| Formula | Symmetry | Case | Functional | Result |
|---|---|---|---|---|
| zircon-type LuVO4 | I41/amd | +1.5% biaxial strain in the (001) plane | DFT-PBEsol | strain-induced change in total energy 4.135 meV atom⁻¹; ⟨σ∥⟩ (tension positive) 3.713 GPa |
| In₃Ag₂Co₂Sb₃ | #156 | uniaxially strained by -2.4% along [1-100] | PET-OMat-S (machine-learned potential) | strain-induced change in total energy 2.319 meV atom⁻¹; longitudinal stress in uniaxial tension (+) or compression (−) -1.339 GPa |
| TiCoSi | P-62m | +2.25% shear strain between [11-20] and [0001] | PET-OMat-S (machine-learned potential) | strain-induced change in total energy 2.463 meV atom⁻¹; shearing stress 2.710 GPa |
| TeO2 | C2/c | +1.5% shear strain between [100] and [010] | PET-MAD-S 1.6+D3(BJ) (machine-learned potential) | strain-induced change in total energy 0.158 meV atom⁻¹; shearing stress 0.231 GPa |